Calculated properties

reaction MoI4(g) + 4/3 NH3(g) → Mo(s) + 2/3 N2(g) + 4 HI(g) by CCSD(T) with measured sublimation enthalpies → reaction enthalpy at 298 K 0.70 eV